Simulation summary

PBEsol+DMFT gives Al incorporated on the Mo sublattice in MoVS2Se2 (P-6m2, No. 187) (1/4 substitution) a largest long-lived d-shell local moment in the paramagnetic state of 0.621 μ_B and a largest equal-time local magnetic moment of any d shell of 1.860 μ_B. PBEsol+DMFT gives FeMn2S4 (Cm, No. 8) a largest long-lived d-shell local moment in the paramagnetic state of 3.838 μ_B and a largest equal-time local magnetic moment of any d shell of 3.972 μ_B.